DFT results

At the r2SCAN level, cubic perovskite BiGaO₃ shows a bulk modulus of 199 GPa. According to HSE06, CuNOF₄ in No. 9 has a mean altermagnetic splitting in HSE06 of 0.020 eV. According to r2SCAN, W₉Si in No. 123 has a formation energy of 0.1 eV/atom. At the r2SCAN+rVV10 level, V₆Rh₇Bi₇ in No. 1 shows a formation energy of -0.1 eV/atom. At the r2SCAN level, BaCo2SnN2 in Pmmn shows a volume of 19 Å³/atom. According to PBEsol+DMFT at 600 K, LaNbO₃ in No. 62 (double counting: following, bands: pbesol, kelvin: 600) has a magnetic ions' share of the states at the poorer edge of the gap by DMFT, taken as 0 if there is no gap or a wide band sets it of 0.00 %. At the r2SCAN level, NaCaP in No. 189 shows a net magnetic moment of 0.0 μB/atom. At the r2SCAN level, NaLa₂Sb₃O₁₁ in No. 201 shows a net magnetic moment of 0.0 μB/atom.